Simulation summary

Task: estimate the result of a mean-field microkinetic model on rev-vdW-DF2 (worse than guessing on published processes) for W(110) surface under thermal ALD of W with WBr₅, O₂ and CH₃OH supplied in turn (doses: 10 Pa for 2 s then 100 Pa for 10 s then 100 Pa for 10 s, with 5 s purges) (remark: this model missed its lab check; saturation is unsure, as dense layers rebuild the surface; no growth of W, with solid W17O47 favoured; that may be false, as this functional puts deposition too far uphill).
Answer: net W growth per cycle (100 °C) 0.00 atoms/nm², net W growth per cycle (200 °C) 0.00 atoms/nm², net W growth per cycle (300 °C) 0.00 atoms/nm² and net W growth per cycle (400 °C) 0.00 atoms/nm²